{"formula": "SrAlGa5", "sg": "P4mm, tetragonal", "xc": "MACE-MPA-0 (machine-learned potential)", "remark": "doubtful: the cell and its end members may not have kept one structure", "excess enthalpy over a mechanical mixture of P4/mmm SrGa6 and P4/mmm SrAl6 [meV/atom]": 2.964}
{"formula": "SrAl4Ga2", "sg": "Pmm2, orthorhombic", "xc": "GGA-PBEsol", "remark": "doubtful: the cell and its end members may not have kept one structure", "excess enthalpy over a mechanical mixture of P4/mmm SrGa6 and P4/mmm SrAl6 [meV/atom]": -19.60}